Computed values

According to DFT-PBE, ordered Cd0.5Zn0.5O [Cm, #8] has a mean distance from Zn to its 4 nearest neighbours of 2.028 Å.